Formula  Space group  Method  Average volume per atom [Å³/atom]
Ni2GaSe2S  Cc  r²SCAN  19.7
MgIr3Al2  Cmmm  r²SCAN  13.7
Ag2HgF5  C2/c  r²SCAN  15.1
La2YTaO7  Cmcm  r²SCAN  14.6